{"compound": "BaMn₂Cu₃GeAs₂", "space_group": "No. 99", "method": "r2SCAN", "E_form [eV/atom]": -0.44}
{"compound": "orthorhombic SrTcO₃", "method": "PBEsol", "E_form [eV/atom]": -2.20}
{"compound": "NaMnGe", "space_group": "No. 129", "method": "r2SCAN", "E_form [eV/atom]": -0.18}
{"compound": "Ti₃NbGe₂", "space_group": "No. 26", "method": "r2SCAN", "E_form [eV/atom]": -0.62}
{"compound": "WCu", "space_group": "No. 57", "method": "r2SCAN", "E_form [eV/atom]": 0.07}
{"compound": "CoAgGe", "space_group": "No. 11", "method": "r2SCAN", "E_form [eV/atom]": -0.02}
{"compound": "Th2COTe", "space_group": "I-4m2", "method": "r2SCAN", "E_form [eV/atom]": -2.04}
{"compound": "NaBaMnTaO₆", "space_group": "No. 216", "method": "HSE06", "E_form [eV/atom]": -2.44}
{"compound": "Cu₈Al₄CrGeO₁₄", "space_group": "No. 8", "method": "r2SCAN", "E_form [eV/atom]": -1.84}
{"compound": "InMo₂N₃", "space_group": "No. 194", "method": "r2SCAN", "E_form [eV/atom]": -0.39}
{"compound": "Sr₂AlS₃", "space_group": "No. 12", "method": "r2SCAN", "E_form [eV/atom]": -1.93}
{"compound": "ZrTi₂O₅", "space_group": "No. 12", "method": "r²SCAN+U", "E_form [eV/atom]": -3.32}
{"compound": "BaY₂S₄", "space_group": "No. 115", "method": "r²SCAN+rVV10", "E_form [eV/atom]": -2.37}
{"compound": "VAu₅BeSb₃", "space_group": "No. 6", "method": "r²SCAN+rVV10", "E_form [eV/atom]": 0.01}
{"compound": "CaAg₂WS₄", "space_group": "No. 2", "method": "r2SCAN", "E_form [eV/atom]": -0.94}
{"compound": "Cu₆ZnSn", "space_group": "No. 11", "method": "r2SCAN", "E_form [eV/atom]": -0.01}
{"compound": "TiSnO₂", "space_group": "No. 4", "method": "r²SCAN+U+rVV10", "E_form [eV/atom]": -2.42}
{"compound": "BaSn₂AsN", "space_group": "No. 164", "method": "r2SCAN", "E_form [eV/atom]": -0.46}
{"compound": "Al₄TaNb₃O₁₆", "space_group": "No. 3", "method": "r2SCAN", "E_form [eV/atom]": -3.04}
{"compound": "manganese(II) selenite", "space_group": "No. 62", "method": "r²SCAN+U", "E_form [eV/atom]": -1.44, "measured": "MnSeO3 (amorphous): formation enthalpy = -165.9 kcal/mol (298 K, solution calorimetry)"}
{"compound": "SrCu₃O₄", "space_group": "No. 123", "method": "r²SCAN+U", "E_form [eV/atom]": -1.37}
{"compound": "PtAuO₄", "space_group": "No. 14", "method": "r2SCAN", "E_form [eV/atom]": -0.26}
{"compound": "Hf₅Fe₂Cu", "space_group": "No. 166", "method": "r2SCAN", "E_form [eV/atom]": 0.47}
{"compound": "V2NiCu", "space_group": "Cmme", "method": "r2SCAN", "E_form [eV/atom]": -0.10}